DFT results

## CsTbCdCl$_6$ (#149)
r²SCAN+rVV10 results
heat of formation: -2.21 eV/atom